We ran LDA on FeCoY2CSi2 in Cm (remark: doubtful: it includes the strain energy of another functional's geometry) and found that its formation enthalpy is -0.81 eV atom⁻¹. We ran MACE-MPA-0 (machine-learned potential) on GaCo2Nb2As in I-42d and found that its formation enthalpy is -0.35 eV atom⁻¹. When Au2NaK3As2 in Pm is calculated with HSE06, the formation enthalpy is -0.54 eV atom⁻¹. When YAgS2 in Amm2 is calculated with PET-OMat-S (machine-learned potential), the formation enthalpy is -1.32 eV atom⁻¹. We ran r2SCAN on Li8Si in I4/mmm and found that its formation enthalpy is -0.10 eV atom⁻¹. We ran PET-OMat-S (machine-learned potential) on ZrLaN2 in P4/mmm and found that its formation enthalpy is -1.34 eV atom⁻¹. We ran rev-vdW-DF2 on BrI in P63/mmc and found that its formation enthalpy is -0.01 eV atom⁻¹. In the lab, BrI (orthorhombic, Cmc21) shows a formation enthalpy of -10 kJ/mol, or -0.0518 eV/atom. When VW2Se6 in Cm is calculated with mBEEF (remark: doubtful: it includes the strain energy of another functional's geometry), the formation enthalpy is -0.50 eV atom⁻¹.